crystal & symmetry & theory & result & experiment \\
\hline
O1-nickel dioxide & No. 164 & r2SCAN+U & crystal density 4.89 g/cm3 & - \\
rhombohedral YBe3O3F3 & No. 146 & r²SCAN & crystal density 3.64 g/cm3; decomposition energy ΔEd (compound minus competing phases) 204 meV atom⁻¹; cohesive energy (E_coh) 6.04 eV/atom & - \\
tetragonal SrPbSeS & No. 123 & r2SCAN+rVV10 & crystal density 5.98 g/cm3; decomposition energy ΔEd (compound minus competing phases) 19 meV atom⁻¹; cohesive energy (E_coh) 4.27 eV/atom & - \\
monoclinic CsCoMn2O6 & No. 12 & r2SCAN+U & crystal density 4.43 g/cm3; decomposition energy ΔEd (compound minus competing phases) -68 meV atom⁻¹ & - \\
triclinic NiCoO3 & No. 2 & r2SCAN+U & crystal density 6.02 g/cm3; decomposition energy ΔEd (compound minus competing phases) 65 meV atom⁻¹ & - \\
monoclinic OsAsS & No. 4 & r2SCAN+rVV10 & crystal density 10.08 g/cm3; decomposition energy ΔEd (compound minus competing phases) 12 meV atom⁻¹; cohesive energy (E_coh) 5.35 eV/atom & OsAsS (arsenopyrite type, P21/c): density = 10.07 g/cm³ (298 K, X-ray density) \\
orthorhombic Na3Au2InO4 & No. 23 & r²SCAN & crystal density 6.29 g/cm3; decomposition energy ΔEd (compound minus competing phases) 185 meV atom⁻¹; cohesive energy (E_coh) 3.51 eV/atom & - \\
MgTiRuSn & F-43m & r²SCAN & crystal density 7.36 g/cm3; cohesive energy (E_coh) 4.33 eV/atom & - \\